First-principles data

Calculations on Rb2BaO2 (211) in Pbcn with DFT (r2SCAN) yield a surface energy γ of 0.34 J/m^2.
Calculations on Ni2Mo3O8 in P63mc with r2SCAN+U yield a modulus of elasticity in shear of 63 GPa and a Young modulus of 170 GPa.
Calculations on In5P3Te3 in Pmm2 with DFT (r2SCAN) yield a total magnetic moment per atom of 0.00 μ_B/atom.
With r2SCAN+rVV10, we obtain for HfCuGa in P63/mmc a crystal density of 10.93 g/cm3, an energy above the convex hull of competing phases of 42 meV per atom, a crystal binding energy relative to isolated atoms of 5.05 eV atom⁻¹ and a total density of states (TDOS) at E_F of 0.63 per eV per atom.